compound	space group	method	result
Al₆LaNi	P4/mmm, no. 123	DFT (r2SCAN)	reflectance (450 nm) 58 %; reflectance (550 nm) 56 %; reflectance (633 nm) 56 %; reflectance (650 nm) 56 %
Mg₅Sc₂Zn	Amm2, no. 38	DFT (r2SCAN)	reflectance (450 nm) 51 %; reflectance (550 nm) 61 %; reflectance (633 nm) 63 %; reflectance (650 nm) 63 %
NpO₆Sr₂Y	P2₁/c, no. 14	DFT (r2SCAN)	electron effective mass 36.00 electron masses
RbNaLiBr3	C2/m	hybrid DFT (HSE06)	calculated band gap 5.36 eV
Mg₄TiZn₅	P4/mmm, no. 123	DFT (r2SCAN)	resistivity times mean free path along worst axis 15.0 ×10⁻¹⁶ Ω m²
InMnO₆W	P4₂nm, no. 102	r2SCAN+U	effective density of valence states at 300 K 1e+20 per cm³; distance to the next valence band of its spin 0.00 eV; distance to the valence top of the other spin 1.01 eV
Cl₄F₂Os	P-1, no. 2	r2SCAN+rVV10	nearest neighbours (Os–F) 1.87 Å; nearest neighbours (Os–Cl) 2.26 Å
CrPS₃	Pnma, no. 62	r2SCAN+rVV10	hole mass (along b) 1.3 m_e; hole mass (along c) 1.8 m_e; hole mass (along a) 2.2 m_e
Co₂PtTe₆	P-31m, no. 162	r2SCAN+rVV10	interband ε2 (3 eV) 12; interband ε2 (5 eV) 7.2
Ag₃GeS₂Se₂	C2, no. 5	DFT (r2SCAN)	nearest neighbours (Ge–S) 2.24 Å; nearest neighbours (Ge–Se) 2.38 Å; nearest neighbours (Ag–S) 2.49 Å
ReCl6	R-3	hybrid DFT (HSE06)	calculated band gap 0.49 eV
hafnium(III) chloride	P6₃/mcm, no. 193	r2SCAN+rVV10	mean Bader charge (Hf) 2.01 e; mean Bader charge (Cl) -0.67 e
CuIn₂Sr	Cmcm, no. 63	DFT (r2SCAN)	elastic constant (C44) 22.8 GPa; elastic constant (C55) 46.0 GPa; elastic constant (C66) 21.0 GPa
CoO₆PdSr₂	P-1, no. 2	hybrid DFT (HSE06)	calculated band gap 1.23 eV
C₂₄H₂₆Co	P-1, no. 2	r2SCAN+rVV10	effective density of valence states at 300 K 2.4e+20 per cm³; distance to the next valence band of its spin 1.05 eV; distance to the valence top of the other spin 0.69 eV
GaIn₂MnO₆	P1, no. 1	r2SCAN+U	electron effective mass 13.00 electron masses